Formula & Symmetry & Case & Functional & Remark & Calculated band gap E$_g$ [eV] & lab value \\
\hline
TaRh & Pmma, No. 51 & - & N12 & - & 0.0 & TaRh (phase not stated): band gap = 0 eV (a metal, no gap) \\
Cu2InSn & Pmmn & started as P21/m & r²SCAN & - & 0.0 & - \\
Hg2Zn5S7 & I-4m2 & -1% biaxial strain in the (001) plane & HSE06 & - & 1.7 & - \\
Cu$_3$AgO$_4$ & Cmmm, No. 65 & - & vdW-DF3-opt1 & - & 0.0 & - \\
Ti$_4$TaC$_5$ & I4/m, No. 87 & - & HSE06 & - & 0.0 & - \\
Ba$_2$AgSbO$_6$ & I4/m, No. 87 & - & revTPSS & - & 1.0 & - \\
HfVPtS$_6$ & Cm, No. 8 & - & r²SCAN & doubtful: the gap is so narrow that the bands may be crossed or inverted & 0.1 & - \\
Pt$_2$NiCu$_9$ & Cmmm, No. 65 & +4.5% biaxial strain in the (001) plane, other dimensions held & HSE06 & - & 0.0 & - \\
Sc$_3$InO & Pm-3m, No. 221 & +1.5% uniaxial strain along [111] & r²SCAN & - & 0.0 & - \\
Cd$_2$InBiO$_6$ & R3, No. 146 & - & GW (G₀W₀@r²SCAN) & - & 1.2 & - \\
InGaCdO$_4$ & R3m, No. 160 & on the lattice of InGaZnO4 & MS2 & - & 1.2 & - \\
CdPb4S5 & I4/mmm & - & HSEsol & - & 1.1 & - \\
CsRb$_2$RhO$_4$ & I-4m2, No. 119 & -2% uniaxial strain along [001] & r²SCAN & - & 0.2 & - \\
Fr$_3$NaBrCl$_3$ & Amm2, No. 38 & - & DD-r²SCANH & - & 6.8 & - \\
MnIr2Al3 & P4/mmm & -3.6% biaxial strain in the (110) plane & PBEsol & - & 0.0 & - \\
Ag2CaSiS4 & Pmn21 & - & PBE0 & - & 3.7 & - \\